Calculated properties

crystal; space group; case; method; remark; result
In2GaAs3; P3m1; P3m1 order with 17% unlike pairs; GFN1-xTB (tight binding); -; volume per atom 26.1 Å³/atom
CrHf2CN2; No. 139; -; MACE-MPA-0 (machine-learned potential); not the ground state; "isotropic shear modulus μ (Hill approximation) 126.4 GPa; E_VRH 324.4 GPa; elastic tensor component C11 438.4 GPa; elastic tensor component C12 164.7 GPa; elastic tensor component C13 146.4 GPa; elastic tensor component C33 457.5 GPa"